Calculated properties

Calculations on Rb5Cl4I [C2/m] with mTASK (remark: doubtful) yield a m<sub>e</sub>* of 0.47 m_e.
With r²SCAN, we obtain for Re<sub>V</sub> in A15 AuV<sub>3</sub> (substitution level 1/24) (remark: doubtful: the cells may be in different spin or electronic states, so their differences needn't come from the stated change) a lattice constant a of 4.861 angstrom, a mean dopant-site bond length (CN = 14) of 2.820 angstrom and a volume change per atom of 1.321 %.